compound	case	theory	remark	result
a-SiO2 with a surface OH coverage of 4.1 per nm²	reaction O-H* + Ru(EtCp)2 → O-Ru(EtCp)* + EtCpH (Ru(EtCp)2 = bis(ethylcyclopentadienyl)ruthenium) at a full inhibitor layer of butanoic acid (bound by nPrCOOH + OH* → C4H7O2* + H2O; 3.4 per nm²), supercell area of 1.45 nm²	HSE06-D3(BJ)//r²SCAN+rVV10	not checked against measurements; one patch of a glass that a learned potential made; the slab has a lower form	reaction energy (from the separated reactants to the adsorbed products) 2.16 eV; reaction energy (from the separated reactants to the separated products) 2.35 eV
cyclo[CCCHCH(O)CHCH]_ads → cyclo[CCCCHCH(O)CH]_ads + H_ads at the molybdenum (110) surface	-	optB88-vdW//rev-vdW-DF2	not checked against measurements	reaction energy (each species adsorbed separately) 0.36 eV
reaction Rh(acac)(CO)2* → Rh(acac)(CO)* + CO* on Rh(211)	acac: acetylacetonate	optB88-vdW//rev-vdW-DF2	this method puts whole depositions too far uphill	reaction energy (each species adsorbed separately) -0.25 eV
CHC* dissociation to C2* + H* on CN/Ru(0001) with 3.9 CN species/nm²	A = 1.02 nm²	optB88-vdW//rev-vdW-DF2	not checked against measurements	reaction energy (each species adsorbed separately) 0.79 eV
amorphous WO3 slab with a surface OH density of 4.1 per nm², modeling the native oxide on tungsten	reaction [C4H9S]* + MoCl5 → Cl* + [C4H9S]MoCl4 at a full inhibitor layer of butanethiol (bound by BuSH + OH* → C4H9S* + H2O; 4.1 per nm²), less one molecule per cell,, supercell area of 1.46 nm²	r²SCAN+rVV10	not checked against measurements; one patch of a glass that a learned potential made	reaction energy (from the separated reactants to the separated products) -0.24 eV
amorphous hydrogenated silicon carbide (a-SiC:H) containing 42 at.% hydrogen (Si40C44H60 model)	reaction Si-CH3 + HF → Si-F + CH4 of one molecule with one Si-CH3 bond, arithmetic mean across 3 typical bonds	rev-vdW-DF2 on r²SCAN+rVV10 geometries	the same calculation in r2SCAN+rVV10 missed its lab check on reaction energies; the glass is a bond-switching model	reaction energy (from the free gas and the empty glass, with the by-product removed to the gas, negative if favourable) -1.57 eV
the reaction CH3CH2C* → CH3CHC* + H* on Mo/Si-terminated tetragonal MoSi2(110)	-	rev-vdW-DF2	not checked against measurements	reaction energy (each species adsorbed separately) 0.33 eV
reaction C2* → 2 C* on Si-terminated C54-TiSi2(111)	-	rev-vdW-DF2	not checked against measurements; the surface itself rearranges	reaction energy (each species adsorbed separately) -0.51 eV